Task: estimate the PBE0-D3(BJ)//ωB97X-D3(BJ) result for gas-phase formation of the bare Al⁺ ion via e⁻ + Al(PH₃) → Al⁺ + PH₃ + 2e⁻ (remark: not checked against measurements).
Answer: reaction threshold energy from thermochemistry at 0 K 6.53 eV